| crystal | symmetry | method | ΔHf [eV per atom] |
|---|---|---|---|
| Ba2 O6 Ta1 Tl1 | #12 | r²SCAN | -2.68 |
| Sb3 V2 Zn1 Zr3 | #193 | PBE | -0.39 |
| Bi2 Cl1 Np1 O6 | #164 | r2SCAN+rVV10 | -1.70 |
| BaGd2PdO5 | P4/mbm | PBE | -2.63 |
| Fe(OH)Cl2·H2O | #4 | r2SCAN+rVV10 | -1.16 |
| Al1 Pd2 Y1 | #194 | r²SCAN | -0.96 |
| Ag2 Ba1 Si1 Te4 | #23 | PBE | -0.53 |
| Li2YAu4 | I4/mmm | r²SCAN | -0.69 |